| formula | space group | functional | remark | heat of formation [eV per atom] |
|---|---|---|---|---|
| tetragonal In₂Ga₂Al₃As₇ | I4̄m2, #119 | DFT-PBEsol | - | -0.32 |
| orthorhombic Hf₂CGe | Imm2, #44 | DFT (LDA) | doubtful: it includes the strain energy of another functional's geometry | -0.21 |